Simulation summary

At the a hydrogen-like model (on r2SCAN's band mass) level, antimony substituting for germanium in In2GeSe in I-42d, no. 122 (remark: a hydrogen-like estimate) shows a defect's donor level by HSE06, below the conduction-band bottom of 0.00 eV and a defect's deepest level by HSE06, from the nearer band edge of 0.00 eV.